Computed values

1. SnSi2O6 [C2/c], (001) surface, 10.2 Å film: DFT-LDA ionization potential 7.39 eV
2. NiAl [R-3m], (10-10) surface, 7.1 Å film: DFT (PBE) ⟨d_NN⟩ 2.384 Å, slab thickness between the outermost nuclei 5.433 Å, shortest nearest-neighbor distance 2.346 Å